DFT results

formula  symmetry  system  functional  calculated bandgap [eV]
Ir2FeTi3  P4/mmm, no. 123  (1 0 1) facet, film thickness 8.4 Å  HSE06  0.00
Y3GeTe2  C2/m, no. 12  (0 1 0) facet, film thickness 19.0 Å  r2SCAN  0.00